Simulation summary

Crystal  Symmetry  System  Functional  Result
Fe2MnTa3  P4/mmm  -  AM05  DOS spin polarization near E_F 61.77 %
BiBr6CdCs  P-31c  -  HSE06 hybrid DFT  electron effective mass 1.05 mₑ
C3H5N9  P-1  P = 3 GPa  r2SCAN+D3(BJ)  theoretical min. direct gap 3.380 eV
Fe5Ni4Pt4  I4/m  P = 2 GPa  r2SCAN meta-GGA  density of states within about 0.4 eV of the Fermi energy 0.768 states/eV per atom; DOS spin polarization near E_F -63.52 %; largest local magnetic moment (spin contribution) 3.105 μB